diamond cubic elemental silicon, complex of gold on a lattice site and boron on a lattice site (Au_{Si}–B_{Si}), charge 0, spin 1, about C1 symmetry, nucleus: Si with 4 Si at 2.35 to 2.36 Å, 6.82 Å from the atom with the most spin
functional: PBEsol on HSE06 geometries
remark: the ground state is unsure
net spin on the atom (in its Voronoi cell): 0.034 electrons

4H-carborundum (P6₃mc, no. 186), complex of boron substituting for carbon and fluorine at an interstitial site (B_{C}–Fᵢ), 4H polytype, charge +1, spin 1/2, on the quasi-cubic site of C, about Cs symmetry, nucleus: F with 1 B at 1.43 Å and 1 Si at 1.68 Å, part of the defect, 1.43 Å from the atom with the most spin
functional: PBEsol on HSE06 geometries
net spin on the atom (in its Voronoi cell): 0.042 electrons

β-trisilicon tetranitride, platinum substituting for silicon (Pt_{Si}), charge -1, spin 1/2, about C1 symmetry, nucleus: Si with 4 N at 1.66 to 1.75 Å, 3.18 Å from the atom with the most spin, mean of 2 alike
functional: HSE06 hybrid DFT
net spin on the atom (in its Voronoi cell): 0.009 electrons
net s spin on the atom (in its PAW sphere): -0.001 electrons
net d spin on the atom (in its PAW sphere): 0.006 electrons

monoclinic hafnium dioxide, complex of fluorine substituting for oxygen and hydrogen at an interstitial site (F_{O}–Hᵢ), charge +1, spin 1/2, on the O site with 3 Hf at a mean 2.08 Å, about C1 symmetry, nucleus: F with 3 Hf at 2.15 to 2.26 Å and 1 O at 2.47 Å, part of the defect, 3.9 Å from the atom with the most spin
functional: PBEsol on HSE06 geometries
remark: this charge is never the stable one
net spin on the atom (in its Voronoi cell): 0.001 electrons